DFT results

cubic Zr6CuSn (space group #200) by SG4 => average volume per atom 20.6 Å3/atom